Simulation summary

## SrIr$_2$Si$_2$(100) [I4/mmm, #139], 12.3 Å film
HSE06 hybrid DFT results
theoretical VBM–CBM gap: 0.00 eV

## ordered CdSe$_{0.125}$S$_{0.375}$Te$_{0.5}$ [Pm, #6]
DFT-LDA results
theoretical VBM–CBM gap: 0.00 eV

## GeMn2SiY, slab model of the (100) surface, roughly 8 Å in thickness, outermost Mn sites occupied by Re
DFT (PBEsol) results
theoretical VBM–CBM gap: 0.00 eV

## In3GaSe4 [Pm], sheet, 1 layer
PBEsol+D3 results
theoretical VBM–CBM gap: 1.52 eV

## LaNiBi(110) [F$\bar{4}$3m, #216], 4.7 Å film
HSE06 hybrid DFT results
theoretical VBM–CBM gap: 1.02 eV

## ordered W$_{0.4}$Mo$_{0.6}$S$_{1.8}$Se$_{0.2}$ [Cm, #8]
r2SCAN+D3(BJ) results
theoretical VBM–CBM gap: 1.04 eV

## ScPt$_2$Zn [P4/mmm, #123]
DFT (PBEsol) results
theoretical VBM–CBM gap: 0.00 eV

## ScAgGe(11$\bar{2}$0) [P$\bar{6}$m2, #187], 10.8 Å film
DFT (PBEsol) results
theoretical VBM–CBM gap: 0.00 eV

## Ti3Rh2Pd [P4/mmm], (110) surface, 6.1 Å film
DFT (PBEsol) results
theoretical VBM–CBM gap: 0.00 eV

## TaCuZn2 [P4mm], (110) surface, 7.9 Å film
rev-vdW-DF2 results
theoretical VBM–CBM gap: 0.00 eV

## CaSn$_2$(11$\bar{2}$0) [R$\bar{3}$m, #166], 11.1 Å film
HSE06 hybrid DFT results
theoretical VBM–CBM gap: 0.00 eV

## LaTiAlGe$_2$(100) [I$\bar{4}$m2, #119], 8.1 Å film
DFT (PBEsol) results
theoretical VBM–CBM gap: 0.00 eV

## NiGeO$_3$(0001) [R$\bar{3}$, #148], 9.1 Å film
DFT (PBEsol) results
theoretical VBM–CBM gap: 0.53 eV

## Sc4HfAl2 [R-3m], (0001) surface, 21.8 Å film
r2SCAN+SOC results
theoretical VBM–CBM gap: 0.00 eV

## Ta$_8$Sn(110) [I4/mmm, #139], 6.9 Å film
r2SCAN meta-GGA results
theoretical VBM–CBM gap: 0.00 eV

## Sc$_3$Rh$_2$In$_3$ [P$\bar{6}$2m, #189]
r2SCAN+SOC results
theoretical VBM–CBM gap: 0.00 eV